Computed values

rev-vdW-DF2 predicts that Al(CH3)F2 on Al-terminated NiAl(100) has a zero-point energy change on adsorption of 0.01 eV, a net Bader charge on the adsorbate of -1.04 e, a work function change on adsorption (one adsorbate per 1.0 nm²) of 0.07 eV and a highest harmonic wavenumber of the adsorbate of 3016 cm-1.
rev-vdW-DF2 predicts that Al(Me-amd)(C2H5)2 adsorbed on Al/Cu-terminated η2-CuAl(001) (axes b < c < a) (Me-amd: N,N'-dimethylacetamidinate) has a zero-point energy change on adsorption of 0.03 eV, a net Bader charge on the adsorbate of -1.64 e, a work function change on adsorption (one adsorbate per 1.48 nm²) of -0.16 eV and a highest harmonic wavenumber of the adsorbate of 3007 cm-1.